DFT results

With r2SCAN0, we obtain for CrY8Sr3F32 in Cm a formation energy of -4.40 eV atom⁻¹.